rev-vdW-DF2 gives ordered Sn₀.₅Ge₀.₅S (P2₁/m, no. 11) a directional harmonic mean hole mass ⟨1/m_h*⟩⁻¹ of 0.462 m_0.

vdW-DF-C09 predicts that a two-dimensional structure of BiVC₂ (P3m1, no. 156) (1 layer) (remark: doubtful) has a cleaving energy of 0.54 J/m2.

DFT (PBE) predicts that the P_S defect in a sheet of MoSSe (12.5% P) (remark: doubtful) has an ionization potential of 5.55 eV.

PET-MAD-S 1.6 (machine-learned potential) gives ordered Hf₀.₅Zr₀.₅(10-10) surface (R-3m, no. 166) (3.7 Å film) a surface formation energy of 1.73 J/m2.

r2SCAN meta-GGA gives the Mg_Zn defect (next to 9 Al and 3 Zn) in Zn₃Al₅ (P2/m, no. 10) (16.7% Mg) a density of states within about 0.4 eV of the Fermi energy of 0.320 states/eV per atom.

PBE0@PBE predicts that CaMgSe₂ (P4/mmm, no. 123) has a calculated bandgap of 2.82 eV.

r2SCAN+D3(BJ) predicts that a neutral S vacancy in TaWSSe3 (P3m1) (24-atom cell) has a mean outward NN displacement Δr around the defect of -0.027 Å and a maximum host-atom displacement of 0.041 Å.

PBE+D3(BJ) predicts that In₂GaAl₂As₅(11-20) surface (R3m, no. 160) (4.1 Å film) (remark: doubtful: it includes the strain energy of another functional's geometry) has a surface formation energy of 0.67 J/m2.

optB88-vdW gives Mg₂Zn₂S₃Se(11-20) surface (P3m1, no. 156) (7.9 Å film) (remark: doubtful: it includes the strain energy of another functional's geometry) a surface formation energy of 0.66 J/m2.

DFT (PBEsol) predicts that the P_O defect in titanium(IV) oxide (P3₁21, no. 152) (1 in 18) (remark: doubtful) has a calculated widest band gap in the vicinity of the Fermi level of 1.043 eV. Measurements on undoped TiO2 (phase not stated) find a band gap of 3.2 eV (bulk).

DFT (PBEsol) gives FeMo₂(11-20) surface (P-3m1, no. 164) (10.9 Å film) a surface formation energy of 2.84 J/m2.

optB86b-vdW gives a two-dimensional structure of HfSeTe (P3m1, no. 156) (2 layers) a calculated bandgap of 0.00 eV.